First-principles data

low cristobalite (silica) | SevenNet-0+D3(BJ) (machine-learned potential) | E_f -2.86 eV atom⁻¹; vs measured: formation enthalpy -216.9 kcal/mol (α-cristobalite, 298 K)
KAuS in Cmcm | WC | E_f -0.74 eV atom⁻¹
GeSiN2O in Cm | PBEsol+D3(BJ) | E_f -1.25 eV atom⁻¹
LaYNb2O8 in No. 5 | LAK (remark: doubtful: it includes the strain energy of another functional's geometry) | E_f -3.55 eV atom⁻¹
ScInGaAlO6 in No. 8 | LDA | E_f -2.73 eV atom⁻¹
VTaC2 in P-6 | PBEsol | E_f -0.02 eV atom⁻¹
As2Se3 in P21/c, sheet, 1 layer | SevenNet-0+D3(BJ) (machine-learned potential) (remark: doubtful: it relaxed to a cell whose proportions differ from the given one's by over 8%) | E_f 0.00 eV atom⁻¹
ordered InP0.5As0.5 in No. 122 | PBE+D3(BJ) (remark: doubtful: it includes the strain energy of another functional's geometry) | E_f -0.19 eV atom⁻¹
TiGeO4 in No. 109 | MACE-MPA-0 (machine-learned potential) | E_f -2.46 eV atom⁻¹
GST124 (GeSb2Te4) in No. 160 | MACE-MPA-0 (machine-learned potential) (remark: doubtful: it includes the strain energy of another functional's geometry) | E_f -0.14 eV atom⁻¹; vs measured: GeSb2Te4 (phase not stated): formation enthalpy -92 kJ/mol
nickel aluminate (NiAl2O4) in No. 227 | PBEsol | E_f -2.33 eV atom⁻¹; vs measured: formation enthalpy -1920.5 kJ/mol (cubic, 298 K)
CsKSiF6 in No. 216 | LDA | E_f -3.39 eV atom⁻¹
Si3GeO8 in C2/m | PBE | E_f -2.28 eV atom⁻¹
ordered Rb0.5K0.5Ba3 in No. 187 | PBE (remark: doubtful: it includes the strain energy of another functional's geometry) | E_f 0.11 eV atom⁻¹
AuNiPdSn in No. 156 | MACE-MPA-0 (machine-learned potential) | E_f -0.06 eV atom⁻¹
ZrTiSn3Se10 in No. 8 | PBE+D3(BJ) | E_f -0.65 eV atom⁻¹
Mg2CdZn3Se6 in No. 157 | LDA | E_f -0.81 eV atom⁻¹
ordered Sn0.5Si0.5O2 in No. 109 | MACE-MPA-0 (machine-learned potential) | E_f -2.18 eV atom⁻¹
sillimanite (Al2SiO5) in No. 62 | PBEsol | E_f -3.04 eV atom⁻¹; vs measured: formation enthalpy -2589.1 kJ/mol (sillimanite, 298 K)
HgSnN2 in P3m1 | PBEsol | E_f 0.60 eV atom⁻¹
chalcopyrite silver gallium selenide | PBEsol (remark: doubtful: it includes the strain energy of another functional's geometry) | E_f -0.40 eV atom⁻¹; vs measured: formation enthalpy -239.4 kJ/mol (298 K, EMF)
LuZrAu4 in No. 12 | PBEsol (remark: doubtful: it includes the strain energy of another functional's geometry) | E_f -0.77 eV atom⁻¹
K2ReI6 in Fm-3m | PBE | E_f -0.76 eV atom⁻¹
V6Bi3Sb in R3m | PET-MAD-S 1.6 (machine-learned potential) | E_f 0.05 eV atom⁻¹